Calculated properties

OFR2 run on Ca6CuPtAu [P312] (remark: doubtful: it includes the strain energy of another functional's geometry) finished: formation energy from the elements = -0.38 eV/atom
r2SCAN meta-GGA run on (110) VPd2Cu surface [P4/mmm, no. 123], 9.6 Å thick layer finished: average nearest-neighbor distance ⟨dNN⟩ = 2.547 Å, vertical distance between the film's topmost and bottommost nuclei = 7.824 Å, minimum nearest-neighbour distance = 2.454 Å
r2SCAN+rVV10 run on Pt3NiAl4 [P4/mmm, no. 123], neutral platinum vacancy (14-fold site), 32-atom supercell, referenced to the pure elements finished: E_form = 1.15 eV
r2SCAN meta-GGA run on Co3Ag3Cu2 [R3m, no. 160] finished: lattice constant a = 2.675 Å, unit-cell edge length c = 52.56 Å
HSE12 run on Cs2MoOF5, (100) surface slab, around 10 Å thick, {110} surface in the parent cubic setting, substitutional Cl on the outermost F sites finished: CBM depth below vacuum = 3.53 eV
HSE06 hybrid DFT run on Mg4AlNbO8 [F-43m, no. 216], neutral niobium vacancy, cell size N_atoms = 56 finished: theoretical largest gap near EF = 2.463 eV, theoretical energy gap between occupied and unoccupied states = 0.000 eV, net μ_spin per cell = 5 Bohr magnetons, largest local spin magnetic moment μ_spin = 0.729 Bohr magnetons
r2SCAN meta-GGA run on Th3N4 [R-3m, no. 166], neutral interstitial nitrogen, N-rich environment, 28 atoms per supercell finished: E_form = 2.15 eV
HSE06 hybrid DFT run on Al4Hf2ZrC6 [R-3m, no. 166], substitutional gallium on the aluminum site (site 1 of 2), 1 of 16 replaced finished: substitutional energy = 1.09 eV
PET-OMat-S (machine-learned potential) run on BaSrPBr [R3m, no. 160], neutral phosphorus vacancy, 28-atom supercell, referenced to the pure elements finished: E_form = 3.35 eV
r2SCAN+D3(BJ)-ATM run on In6Al2P5As3 [P1], N substituting for P (site 3 of 5), 1 in 10 (remark: doubtful: it includes the strain energy of another functional's geometry) finished: substitutional energy = 1.15 eV
HISS+SOC run on MgPd3P, (010) film, about 8 Å thick (on the ordered crystal's own axes), with Hg for the outermost Mg finished: theoretical band gap Eg = 0.00 eV
N12 run on VPt12Zn3 [P4/mmm, no. 123], substitutional nickel on the platinum site (site 2 of 5), dopant: Ni, 8.33% finished: D(E) averaged from about 0.4 eV below to about 0.4 eV above EF = 0.873 states/eV per atom
SevenNet-0 (machine-learned potential) run on La3AlTl3Sn2 [Cm, no. 8] finished: bulk modulus B0 = 48 GPa
SG4 run on MgHfPtZn [F-43m], neutral Hf-on-Mg antisite, 32-atom cell finished: D(E) averaged from about 0.4 eV below to about 0.4 eV above EF = 0.372 states/eV per atom
PBEsol+DMFT run on Hf2TiS2Se4 [P-3m1, no. 164], substitutional vanadium on the hafnium site, 1 of 8 replaced finished: largest screened d-shell local moment in the paramagnetic phase = 1.321 Bohr magnetons, maximum instantaneous local moment of a d shell = 2.086 Bohr magnetons
r2SCAN meta-GGA run on MnFe2Ga [Immm, no. 71] finished: lattice constant a = 3.197 Å, lattice parameter b = 3.966 Å, unit-cell edge length c = 8.087 Å, density = 7.655 g/cm³, average nearest-neighbor distance ⟨dNN⟩ = 2.547 Å, minimum nearest-neighbour distance = 2.547 Å
r2SCAN+rVV10+SOC run on ScCu9In2 [C2/m, no. 12], neutral hydrogen interstitial defect, 36-atom supercell, referenced to the pure elements (remark: doubtful: it includes the strain energy of another functional's geometry) finished: E_form = 0.07 eV
DFT-LDA run on Ga7P4As3 [Cm, no. 8], substitutional sulfur on the arsenic site (site 2 of 3), 1 of 9 replaced (remark: doubtful: it includes the strain energy of another functional's geometry) finished: substitutional energy = 0.05 eV
GGA-PBEsol run on Pt3GeBi5 [P31m, no. 157] (remark: without LO-TO splitting) finished: maximum zone-center phonon frequency (no LO-TO splitting) = 218 cm⁻¹
rSCAN run on BaSr2CaO4 [P4/mmm, no. 123] finished: V/N = 17.6 Å³/atom
HSE06 hybrid DFT run on (11-20) Ba2SeTe surface [R-3m, no. 166], 14.3 Å thick layer finished: ionization energy = 4.42 eV
GGA-PBEsol run on In2Ga2B4AsP7 [P1, no. 1] finished: formation energy from the elements = -0.12 eV/atom
r2SCAN meta-GGA run on Nb2RuCo3 [P63/mmc, no. 194] finished: formation energy from the elements = -0.10 eV/atom
DFT-LDA run on (110) Ca2AuN surface [Cmcm, no. 63], 6.8 Å thick layer finished: CBM depth below vacuum = 2.71 eV